We ran GLLB-SC on PbSnF2I2 (P4mm) and found that its harmonic average of the effective mass of holes over crystal directions is 1.169 m_0. We ran DFT (PBE) on ScSn2BiO6 (Imm2, No. 44) and found that its V/N is 15 A^3/atom. We ran PET-OMat-S (machine-learned potential) on hexagonal close-packed Re (+2% biaxial strain in the (11-20) plane) (remark: without LO-TO splitting) and found that its maximum zone-center phonon frequency (no LO-TO splitting) is 108 cm^-1. When ScInN2 (R-3m) is calculated with DFT (PBEsol), the ε(0) is 43.